First-principles data

Sr2OTe [Cmcm], (110) face, 12.2 Å slab / PBEsol / calculated lowest direct bandgap 1.770 eV